crystal, symmetry, functional, formation energy from the elements [eV per atom]
Ru2Al3, I4/mmm, DFT-PBE, -0.70